DFT results

RPBE on rescaled rev-vdW-DF2 geometries predicts that S diffusion toward the bulk at the W(100) surface (1.2 S nm⁻², incorporation from the most stable surface site into the most stable subsurface site (2.15–4.3 Å deep)) (remark: not checked against measurements; the saddle leads to a state with a displaced host atom) has an overall barrier height excluding zero-point energy of 6.49 eV. r2SCAN+rVV10 gives the etch step *AlF + *O + HF(g) + HF(g) → *AlF-F + *O-H + HF(g) (HF splitting its H-F bond over AlF and O, with a second HF as the proton's relay) on amorphous Al2O3 with 7.2 F per nm² (at a site with one Al that starts bonded to F at 1.78, O at 1.80, O at 1.88, O at 1.88 and O at 1.88 Å, 1.11 nm² cell) (remark: not checked against measurements; a better way to the gas may need less; a higher saddle may lie on the way; a lower path may exist; one patch of a glass that a learned potential made; one site of one small amorphous model; the surface is metastable, as it has a lower form) an effective activation energy Ea,eff (largest rise from any state to any subsequent state, desorption included) of 1.12 eV. rev-vdW-DF2 predicts that N diffusion toward the bulk at the Ru(10-10) surface (4.3 N/nm² (3/cell), weakest-bound adatom, surface → subsurface (≤ 2.15 Å deep), most stable site of each, rest on the surface) (remark: not checked against measurements) has an overall barrier height excluding zero-point energy of 1.57 eV, a change in the energy barrier on including zero-point energy of 0 eV and a frequency factor at 300 °C of 6e+12 s⁻¹. HSE06-D3(BJ)//r2SCAN+rVV10 gives the reaction O-AlMe(OiPr)* + OH → O-AlMe(OCMe2)* + H2O (hydrogen abstraction by a radical; following O-H* + AlMe2(OiPr) → O-AlMe(OiPr)* + CH4; the grafted Al is bonded to one O and one OH of the surface) on α-cristobalite SiO₂(101) at a hydroxyl coverage of 4.9 nm⁻² (one OH per silanol Si) (in-plane supercell area of 1.63 nm²) (remark: not checked against measurements; no saddle was found) an overall ΔE‡ including the desorption step (greatest rise from any state to any that follows it) of 0.60 eV. RPBE on rescaled rev-vdW-DF2 geometries predicts that inward hopping of N at the Si termination of PtSi(011) (with b < a < c, N loading of 1.3 atoms/nm², from the most stable site in the first 2.37 Å beneath the surface to the most stable site 2.37–4.73 Å beneath it) (remark: not checked against measurements; a whole plane shifted sideways, so it may depend on the slab's size) has an overall barrier height excluding zero-point energy of 1.34 eV. ωB97M-V//r2SCAN+rVV10 predicts that the ligand transfer F* + Hacac → acac* + HF, which hands acac to a top Al atom (originally bonded to 5 F) on α-AlF₃(11-20) surface (surface area of 1.39 nm² per cell) (remark: r2SCAN+rVV10 missed its lab check on barriers; a lower path may exist; the product has a lower form; the saddle may be that of another motion) has an Ea,overall (largest rise from any state to a later one, incl. desorption) of 1.48 eV. rev-vdW-DF2//r2SCAN+rVV10 predicts that the ligand transfer F* + AlCl(CH3)2 → CH3* + AlFCl(CH3), which hands CH3 to a top In atom (originally bonded to 6 F) on (01-12) surface of InF₃ (surface area of 1.17 nm² per cell) (remark: r2SCAN+rVV10 missed its lab check on barriers; a more strongly bound state lies off this path) has an Ea,overall (largest rise from any state to a later one, incl. desorption) of 1.47 eV. r2SCAN+rVV10 predicts that the ligand transfer F* + Ga(NMe2)3 → NMe2* + GaF(NMe2)2, which hands NMe2 to a top Li atom (originally bonded to 5 F) on LiF(100) (1.18 nm² cell) (remark: this method missed its lab check on barriers; a higher saddle may lie on the way; a lower path may exist; no saddle was found; the product has a lower form) has an Ea,overall (largest rise from any state to a later one, incl. desorption) of 4.29 eV. RPBE//r2SCAN+rVV10 predicts that the ligand transfer F* + AlCl(CH3)2 → CH3* + AlFCl(CH3), which hands CH3 to a top Zn atom (originally bonded to 5 F) on (110) surface of ZnF₂ (surface area of 1.65 nm² per cell) (remark: r2SCAN+rVV10 missed its lab check on barriers; a higher saddle may lie on the way; a more strongly bound state lies off this path) has an Ea,overall (largest rise from any state to a later one, incl. desorption) of 0.66 eV. BEEF-vdW on rescaled rev-vdW-DF2 geometries gives H in-diffusion at the N-terminated ε-TaN(10-11) surface (H coverage 1.2 × 10¹⁴ cm⁻², on-surface → subsurface (to 2.15 Å depth), lowest-energy site for each) (remark: not checked against measurements) an overall barrier height excluding zero-point energy of 1.41 eV.